crystal  symmetry  method  remark  formation energy per atom [eV per atom]
Ga2Sc3Y2N7  #107  r²SCAN  -  -1.46
PbPd7As2  #139  r2SCAN+SOC  doubtful: it includes the strain energy of another functional's geometry  -0.36
CsAuHgS2  Cmme  PBEsol  -  -0.55
In2Cu3Pd2  #12  MACE-MPA-0 (machine-learned potential)  -  -0.21